1. Ir2RuW (No. 25), ε_[001] = +1%, uniaxial: PBEsol atomic volume 14.2 Å³/atom
2. HfNbO8Ti2 (No. 6), strained +3.6% in shear between [100] and [010]: PBEsol magnetic moment 0.05 μB per atom
3. Sr2TiGeO6 (Fm-3m), on the lattice of Sr2ZrGeO6: B3LYP theoretical lowest direct bandgap 4.358 eV
4. Ga3InTe4 (No. 156): PBE+D3(BJ) (remark: doubtful: the gap is so narrow that the bands may be inverted) average electron effective mass 0.35 m₀
5. cubic CdF3Rb: r²SCAN+D4 atomic volume 17.1 Å³/atom
6. AgF4Sc (No. 166): SevenNet-0 (machine-learned potential) heat of formation -2.88 eV atom⁻¹
7. KLiNb2O6 (No. 155): MS2 average electron effective mass 0.50 m₀
8. NaNiO4Te (No. 74): r2SCAN maximum local spin moment 1.670 μB